Calculated properties

Formula  Case  Theory  Remark  Mean energy of the lowest minority-spin V d level in the conduction band (above the valence band edge) [eV]  Bottom of the lowest minority-spin V d level in the conduction band (above the valence band edge) [eV]  Top of the lowest minority-spin V d level in the conduction band (above the valence band edge) [eV]  Filling of the lowest minority-spin V d level in the conduction band [%]  Share on V of the lowest minority-spin V d level in the conduction band [%]
R3m InGaZnO₄ with 11.1% of the In atoms replaced by V (1.4×10²¹ cm⁻³)  crystalline, separate Ga and Zn layers, periodic dopants (q = 0, site sym. m), undoped r2SCAN cell, w/o SOC  DFT (r2SCAN)  not checked against measurements; another form is close in energy, and other methods may prefer it; the relaxation didn't fully converge  3.75  3.66  3.84  0.0  70